DFT results

When LuAlH4F2 (No. 139) is calculated with DFT (r2SCAN), the mean atomic volume is 13.8 Å^3/atom.
We ran DFT (r2SCAN) on HfZr2Ag (No. 123) and found that its mean atomic volume is 21.4 Å^3/atom.